DFT results

crystal & case & theory & remark & lowest-formation-energy charge state with the Fermi level at the valence band edge of amorphous InGaZnO4 [e] & thermodynamically stable charge state for E_F at the a-InGaZnO4 CBM [e] \\
\hline
an O vacancy near the interface of amorphous SiO2 on amorphous InGaZnO4 & 2.2 Å into the amorphous InGaZnO4 from interface 1 & TASK & one site in one model; shallow levels aren't counted; a lower structure may be missing & 2 & 0.00 \\
near-interface oxygen vacancy in a-Al2O3/a-InGaZnO4 & interface 1, depth 1.2 Å into a-Al2O3, CN(Al) = 2, CN(Ga) = 1 & TASK & one site in one model; shallow levels aren't counted; includes a wider rearrangement of the stack; a lower structure may be missing & 2 & 0.00 \\